Calculated properties

Crystal	Symmetry	Case	expt.	Functional	Result
Ba3Sb2Te6	R-3c	-	-	DFT (r2SCAN)	mean atomic volume 42.5 Å³ per atom
Ti$_3$AlH	Pm$\bar{3}$m, #221	-	-	DFT (r2SCAN)	E$_{form}$ -0.41 eV atom⁻¹
NaCl-type hafnium carbide	-	-	bulk modulus 243 GPa (rock salt, single crystal, from measured single-crystal elastic constants)	DFT (r2SCAN)	bulk elastic modulus 246 GPa
In$_3$AlN$_4$	P3m1, #156	-	-	DFT (r2SCAN)	E$_{form}$ -0.39 eV atom⁻¹
Au$_3$In$_7$	Im$\bar{3}$m, #229	(211) face	-	DFT (r2SCAN)	surface formation energy 0.51 J/m^2
BaCaFe$_2$O$_5$	P4/mmm, #123	-	-	r²SCAN+U	maximum on-site magnetic moment 3.76 Bohr magnetons; saturation magnetization 0.00 T; min(E$_{non}$-FM) − E$_{FM}$ -309 meV per magnetic atom
Mg$_2$IrCu$_3$	P6$_3$/mmc, #194	-	-	DFT (r2SCAN)	shear modulus 46 GPa; elastic modulus 123 GPa
KNaLa2V2O8	P4mm	-	-	hybrid DFT (HSE06)	calculated smallest direct band-gap energy E$_g$,dir 3.11 eV